We ran r2SCAN on LaPt4AuGa2 (R-3m) and found that its theoretical VBM–CBM gap is 0.00 eV. When ZrNbO4 (Pmmm) is calculated with r2SCAN+rVV10, the DOS near EF (about ±0.4 eV) is 0.418 states/eV per atom.